Calculated properties

In5N2PAs2 (space group Imm2), (100) surface, 7.8 Å film / SevenNet-0 (machine-learned potential) / γ$_{surf}$: 0.42 J m⁻²
ZnRh$_{2}$Ge(110) surface (space group P4/mmm), 4.2 Å thick / BEEF-vdW (remark: doubtful: it includes the strain energy of another functional's geometry) / γ$_{surf}$: 1.27 J m⁻²
Ag$_{3}$PSe$_{4}$ (space group Pmn2$_{1}$), Sb$_{\mathrm{Ag}}$ (site 1 of 2), 1 out of 12 / DFT (LDA) / computed max. energy gap near E$_{F}$: 0.636 eV / computed gap between the highest occupied and lowest unoccupied levels: 0.636 eV
Al$_{3}$Pd (space group Pnma) / r²SCAN+D3(BJ) / DOS within ~0.4 eV of E$_{F}$: 0.235 states/eV per atom